First-principles data

r2SCAN+D3(BJ) run on TaSn3SSe7 (space group Pm, #6) finished: enthalpy of formation = -0.56 eV per atom
MACE-MPA-0+D3(BJ) (machine-learned potential) run on gallium antimonate (space group C2/m, #12) finished: enthalpy of formation = -1.73 eV per atom